## AsCV2 MAX phase
r2SCAN results
vanadium 3d density of states at the Fermi energy per eV per vanadium atom: 1.03
carbon 2p density of states at the Fermi energy per eV per carbon atom: 0.067
arsenic 4s density of states at the Fermi energy per eV per arsenic atom: 0.019
arsenic 4p density of states at the Fermi energy per eV per arsenic atom: 0.14

## Al11Sr3 (Immm)
r2SCAN results
formation energy: -0.2 eV atom⁻¹

## Br12La7Tc (R-3)
r2SCAN+rVV10 results
mean La Bader volume: 24.1 Å3
mean Tc Bader volume: 34.4 Å3
mean Br Bader volume: 40.9 Å3

## AuSb2As (Cm)
r2SCAN results
ρ × λ (worst axis): 16.2 ×10⁻¹⁶ Ω m²

## GaMo6Ru (Pm-3)
r2SCAN results
cell volume per atom: 15 Å3/atom

## Na5AuSe12 (P21)
r2SCAN+rVV10 results
effective electron mass in the b direction: 1.6 mₑ
electron effective mass along an axis tilted 10 degrees from [101]: 2.2 mₑ
electron effective mass along an axis tilted 2 degrees from [10−1]: 4.4 mₑ

## HfK2Pu2Se6 (C2/m)
r2SCAN+rVV10 results
mean Bader effective charge Q_B of K: 0.81 e
mean Bader effective charge Q_B of Pu: 1.73 e
mean Bader effective charge Q_B of Hf: 2.13 e
mean Bader effective charge Q_B of Se: -1.20 e

## ordered BeGeAs0.5P1.5 (C2)
r2SCAN results
energy offset between the first and second valence bands: 0.02 eV